SbGaP$_{2}$ (P$\bar{4}$m2, tetragonal) was studied in PBEsol+D3, where its DOS near E$_{F}$ (about ±0.2 eV) equals 0.510 states/eV per atom and its mean Fermi velocity ⟨v$_{F}$⟩ equals 5.627 10⁵ m/s. Ga$_{4}$N$_{3}$P (P$\bar{6}$m2, hexagonal) was studied in PBE+D3(BJ) (remark: doubtful), where its DOS near E$_{F}$ (about ±0.2 eV) equals 0.020 states/eV per atom. Within PBE, Sn$_{3}$Ag$_{2}$ (P$\bar{3}$m1, trigonal) is found to have a DOS near E$_{F}$ (about ±0.2 eV) of 0.447 states/eV per atom. FeSb (P6$_{3}$/mmc, hexagonal) was studied in LDA (remark: not the ground state), where its DOS near E$_{F}$ (about ±0.2 eV) equals 0.833 states/eV per atom, its mean Fermi velocity ⟨v$_{F}$⟩ equals 3.547 10⁵ m/s, its spin polarization near the Fermi level equals -27.74 % and its largest local magnetic moment (spin contribution) equals 0.985 Bohr magnetons. SnCdAu$_{3}$ (P3m1, trigonal) (+1.2% shear strain between [11-20] and [0001]) was studied in LDA, where its DOS near E$_{F}$ (about ±0.2 eV) equals 0.261 states/eV per atom, its strain-induced change in total energy equals 0.288 meV atom⁻¹ and its tangential stress equals 0.391 GPa. Within PBEsol, Cu$_{3}$PTe$_{4}$ (I$\bar{4}$2m, tetragonal) is found to have a DOS near E$_{F}$ (about ±0.2 eV) of 0.215 states/eV per atom. Within PBE, antifluorite Rh$_{2}$P is found to have a DOS near E$_{F}$ (about ±0.2 eV) of 0.326 states/eV per atom and a mean Fermi velocity ⟨v$_{F}$⟩ of 8.376 10⁵ m/s. Within revPBE, WCrN$_{2}$ (Pmm2, orthorhombic) (+1% uniaxial strain along [010]) is found to have a DOS near E$_{F}$ (about ±0.2 eV) of 0.630 states/eV per atom and a mean Fermi velocity ⟨v$_{F}$⟩ of 3.363 10⁵ m/s. Within PW91, CSi$_{9}$ (Cm, monoclinic) (-2.4% uniaxial strain along [001]) is found to have a DOS near E$_{F}$ (about ±0.2 eV) of 0.035 states/eV per atom. Measurements on Cu (Fm-3m) find a shear modulus of 48.3 GPa (293 K, isotropic aggregate), a Young's modulus of 117 GPa (bulk material), a C11 of 176 GPa (single crystal, 0 K) and a C12 of 121 GPa (single crystal, 300 K). Cu (Fm-3m) was studied in PBE, where its DOS near E$_{F}$ (about ±0.2 eV) equals 0.305 states/eV per atom, its mean Fermi velocity ⟨v$_{F}$⟩ equals 10.90 10⁵ m/s, its G$_{H}$ equals 50.16 GPa, its modulus of elasticity (Hill average) equals 134.2 GPa, its single-crystal elastic constant C11 equals 172.6 GPa and its single-crystal elastic constant C12 equals 120.8 GPa. Experimentally, Ta (Im-3m) has a shear modulus of 69 GPa (bcc (A2)), a Young's modulus of 190 GPa, a C11 of 267 GPa (single crystal, 300 K) and a C12 of 157.4 GPa (single crystal, 300 K, adiabatic). bcc Ta was studied in LDA, where its DOS near E$_{F}$ (about ±0.2 eV) equals 1.274 states/eV per atom, its mean Fermi velocity ⟨v$_{F}$⟩ equals 6.367 10⁵ m/s, its G$_{H}$ equals 71.65 GPa, its modulus of elasticity (Hill average) equals 193.9 GPa, its single-crystal elastic constant C11 equals 308.7 GPa and its single-crystal elastic constant C12 equals 176.1 GPa. AlAgTa$_{6}$ (Pm$\bar{3}$, cubic) (+1.5% biaxial strain in the (001) plane, other dimensions held) was studied in PBE, where its DOS near E$_{F}$ (about ±0.2 eV) equals 1.387 states/eV per atom.